DFT results

Compound  System  Method  Shortest distance from the molecule's O to the surface's Ti [angstrom]  Mo height of the precursor above the pristine layer's top heavy atom [angstrom]  Total Bader charge of the adsorbed molecule [e]
bare TiN(100) surface  tricarbonyl(cycloheptatriene)molybdenum adsorbed on a full inhibitor layer of 3-hexyne (bound by hexyne → C6H9* + ½ H2; 2.8 per nm²), slab cell with a surface area of 1.78 nm²  r2SCAN+rVV10  2.60  0.8  -0.18